First-principles data

1. NiPdSi2 in P21/m: DFT (PBEsol) net magnetic moment 0.00 μB per atom